DFT results

Formula & Symmetry & System & Functional & Result \\
\hline
BiTaSe$_4$ & Cmmm, no. 65 & - & LDA & density of states within about 0.2 eV of the Fermi energy 0.231 states/eV per atom \\
WMoP2As2 & #8 & ε_[001] = +1%, uniaxial & GGA-PBEsol & density of states within about 0.2 eV of the Fermi energy 0.187 states/eV per atom; strain-induced change in total energy 1.067 meV per atom; uniaxial tensile stress (negative in compression) 2.211 GPa \\
NbAgSi$_2$ & P4/nmm, no. 129 & on the lattice of ZrAgSi2 & GGA-PBEsol & density of states within about 0.2 eV of the Fermi energy 0.275 states/eV per atom \\
Nb$_2$Si$_3$C$_5$ & R3m, no. 160 & -1% uniaxial strain along [0001] & GGA-PBE & density of states within about 0.2 eV of the Fermi energy 0.357 states/eV per atom \\
Li$_4$CuInSn$_2$ & R-3m, no. 166 & - & GGA-PBEsol & density of states within about 0.2 eV of the Fermi energy 0.313 states/eV per atom \\
MgCu2-type ThRu$_2$ & - & - & AM05 & density of states within about 0.2 eV of the Fermi energy 1.196 states/eV per atom \\
WMo$_2$ & Fmmm, no. 69 & -1.5% biaxial strain in the (001) plane & GGA-PBE & density of states within about 0.2 eV of the Fermi energy 0.545 states/eV per atom; ⟨v$_F$⟩ 7.733 10⁵ m/s; strain-induced change in total energy 11.00 meV per atom; avg. in-plane stress (+ = tension) -7.467 GPa \\
InB$_2$As$_3$ & P3m1, no. 156 & - & r²SCAN & density of states within about 0.2 eV of the Fermi energy 0.275 states/eV per atom; C$_{11}$ 174.0 GPa; C$_{12}$ 50.64 GPa; C$_{13}$ 10.67 GPa; C$_{33}$ 50.83 GPa; C$_{44}$ -4.34 GPa \\
HfNi$_2$Si$_2$ & I4/mmm, no. 139 & +2% uniaxial strain along [001], other dimensions held & PW91 & density of states within about 0.2 eV of the Fermi energy 0.558 states/eV per atom \\
CoNiCuAl$_3$ & Amm2, no. 38 & +4.5% shear strain between [100] and [001] & r²SCAN & density of states within about 0.2 eV of the Fermi energy 0.400 states/eV per atom; strain-induced change in total energy 9.877 meV per atom; shear stress 5.923 GPa \\
LiPdGa$_2$ & Fm-3m, no. 225 & at 5 GPa & r²SCAN & density of states within about 0.2 eV of the Fermi energy 0.203 states/eV per atom; ⟨v$_F$⟩ 11.43 10⁵ m/s \\
HfReS$_3$Se & P3m1, no. 156 & +1.5% shear strain between [1-100] and [0001] & rev-vdW-DF2 & density of states within about 0.2 eV of the Fermi energy 0.457 states/eV per atom \\